Computed values

Task: estimate the r2SCAN result for the calcium gold germanide CaAu6Ge2 in P4/mmm, tetragonal.
Answer: density 13.15 g/cm³, energy above competing phases 46 meV/atom, cohesive energy 3.63 eV/atom and states at Fermi level 0.29 per eV per atom

Task: estimate the PBEsol result for the magnesium palladium antimonide Mg3Pd4Sb4 in P-43m, cubic.
Answer: density 6.86 g/cm³ and states at Fermi level 0.51 per eV per atom

Task: estimate the r2SCAN result for the V-Os compound V2Os in I4/mmm, tetragonal.
Answer: density 12.13 g/cm³, energy above competing phases -38 meV/atom, cohesive energy 6.24 eV/atom and states at Fermi level 0.61 per eV per atom

Task: estimate the r2SCAN result for the sodium lithium antimonide NaLi2Sb in Imm2, orthorhombic.
Answer: density 3.26 g/cm³, energy above competing phases 35 meV/atom and cohesive energy 2.36 eV/atom

Task: estimate the r2SCAN+rVV10 result for YBiOS2 in P4/nmm.
Answer: density 5.91 g/cm³, energy above competing phases 56 meV/atom and cohesive energy 5.13 eV/atom

Task: estimate the r2SCAN+rVV10 result for 4H-PbI2.
Answer: density 6.01 g/cm³, energy above competing phases -732 meV/atom and cohesive energy 2.74 eV/atom
As measured, PbI2 (P-3m1) has a density of 6.2 g/cm³ (300 K) and a cohesive energy of 1.97 eV per atom.

Task: estimate the r2SCAN result for the Ho-Pd-Pb compound HoPd2Pb in Fm-3m, cubic.
Answer: density 12.27 g/cm³, energy above competing phases 18 meV/atom and states at Fermi level 0.46 per eV per atom

Q: What does r2SCAN give for the rhodium indium tin selenide Rh3InSnSe2 in R-3m, rhombohedral?
A: The density is 8.85 g/cm³, the energy above competing phases is 27 meV/atom, the cohesive energy is 4.36 eV/atom and the states at Fermi level is 0.20 per eV per atom.

Task: estimate the r2SCAN result for NaMgHg2 in P4/mmm.
Answer: density 8.24 g/cm³, energy above competing phases 17 meV/atom, cohesive energy 1.16 eV/atom and states at Fermi level 0.33 per eV per atom

Q: What does PBEsol give for the Co-Zn-Sn compound CoZnSn2 in P-3m1, trigonal?
A: The density is 8.17 g/cm³ and the states at Fermi level is 0.54 per eV per atom.

Q: What does r2SCAN give for the Li-Pd compound LiPd in Fd-3m, cubic?
A: The density is 6.66 g/cm³, the cohesive energy is 3.20 eV/atom and the states at Fermi level is 0.447 per eV per atom.

Task: estimate the r2SCAN result for Li2GeWO6 in C2, monoclinic.
Answer: density 5.76 g/cm³ and cohesive energy 5.31 eV/atom

Task: estimate the r2SCAN+rVV10 result for GeH2I2 in Fmm2.
Answer: density 4.13 g/cm³, energy above competing phases 62 meV/atom and cohesive energy 2.45 eV/atom

Task: estimate the r2SCAN+rVV10 result for the lanthanum iodide LaI2 in I4/mmm, tetragonal.
Answer: density 6.01 g/cm³, energy above competing phases 9 meV/atom, cohesive energy 4.02 eV/atom and states at Fermi level 0.38 per eV per atom

Task: estimate the r2SCAN result for the sodium lithium tantalum sulfide Na5Li4Ta3S12 in P2/c, monoclinic.
Answer: density 3.87 g/cm³, energy above competing phases 7 meV/atom and cohesive energy 4.32 eV/atom

Task: estimate the r2SCAN+rVV10 result for La4Ge3 in I-43d.
Answer: density 6.30 g/cm³, energy above competing phases -48 meV/atom, cohesive energy 5.14 eV/atom and states at Fermi level 0.03 per eV per atom

Q: What does r2SCAN+rVV10 give for the calcium zinc nitride Ca2ZnN in Cmcm, orthorhombic?
A: The density is 3.31 g/cm³, the energy above competing phases is 67 meV/atom, the cohesive energy is 3.41 eV/atom and the states at Fermi level is 0.36 per eV per atom.

Task: estimate the r2SCAN+rVV10 result for ScBaHO2 in P4/mmm, tetragonal.
Answer: density 5.17 g/cm³, energy above competing phases 47 meV/atom and cohesive energy 5.65 eV/atom

Q: What does r2SCAN give for AuTh2N2 in P-3m1?
A: The density is 10.97 g/cm³, the cohesive energy is 6.50 eV/atom and the states at Fermi level is 0.604 per eV per atom.

Task: estimate the r2SCAN+rVV10 result for the potassium silver selenide KAg3Se2 in C2/m, monoclinic.
Answer: density 6.15 g/cm³, energy above competing phases -4 meV/atom and cohesive energy 3.14 eV/atom

Task: estimate the r2SCAN+rVV10 result for K2NiP2 in Cmcm.
Answer: density 2.95 g/cm³, energy above competing phases 226 meV/atom, cohesive energy 3.12 eV/atom and states at Fermi level 0.65 per eV per atom

Task: estimate the r2SCAN result for γ′-V2O5.
Answer: density 3.20 g/cm³, energy above competing phases 50 meV/atom and cohesive energy 5.79 eV/atom
In the lab, V2O5 (orthorhombic, Pmmn) shows a density of 3.371 g/cm³ (293 K, calculated from X-ray cell) and a cohesive energy of 3802 kJ/mol, or 5.629 eV per atom (atomization energy at 0 K).

Q: What does r2SCAN+rVV10 give for the lutetium silver selenide LuAgSe2 in P2_12_12_1, orthorhombic?
A: The density is 7.76 g/cm³, the energy above competing phases is 6 meV/atom and the cohesive energy is 4.62 eV/atom.
As measured, it has a density of 7.64 g/cm³ (orthorhombic, AgErSe2 type, X-ray density).

Q: What does r2SCAN give for MAX-phase AlHf2C?
A: The density is 9.94 g/cm³, the energy above competing phases is 24 meV/atom, the cohesive energy is 6.75 eV/atom and the states at Fermi level is 0.27 per eV per atom.
When it is measured, the density is 9.94 g/cm³ (theoretical density from lattice parameters).

Task: estimate the r2SCAN result for the tungsten rhenium boride WReB in Fmmm, orthorhombic.
Answer: density 17.78 g/cm³, energy above competing phases 49 meV/atom, cohesive energy 7.48 eV/atom and states at Fermi level 0.56 per eV per atom

Task: estimate the r2SCAN+rVV10 result for the radium zinc nitride Ra2ZnN2 in I4/mmm, tetragonal.
Answer: density 7.55 g/cm³, energy above competing phases -43 meV/atom and cohesive energy 3.42 eV/atom

Task: estimate the r2SCAN result for NbSeS in Pm, monoclinic.
Answer: density 5.11 g/cm³, energy above competing phases 2 meV/atom and cohesive energy 5.08 eV/atom

Q: What does r2SCAN give for TlCu2Te2 in I4/mmm?
A: The density is 7.79 g/cm³, the energy above competing phases is -31 meV/atom, the cohesive energy is 3.08 eV/atom and the states at Fermi level is 0.331 per eV per atom.

Q: What does PBEsol give for willemite-II Si3N4 in I-43d?
A: The density is 3.46 g/cm³.
In the lab, Si3N4 (phase not stated) shows a density of 3.2 g/cm³.

Task: estimate the r2SCAN result for the zirconium ruthenium antimonide Zr2Ru3Sb2 in R3m, rhombohedral.
Answer: density 9.42 g/cm³, energy above competing phases -129 meV/atom and cohesive energy 5.75 eV/atom

Task: estimate the r2SCAN result for the platinum aluminum silicide Pt3Al5Si in Imm2, orthorhombic.
Answer: density 8.20 g/cm³, energy above competing phases 12 meV/atom, cohesive energy 5.32 eV/atom and states at Fermi level 0.36 per eV per atom

Q: What does r2SCAN give for the potassium fluoride KF3 in P4/mbm, tetragonal?
A: The density is 2.55 g/cm³, the energy above competing phases is 23 meV/atom and the cohesive energy is 2.42 eV/atom.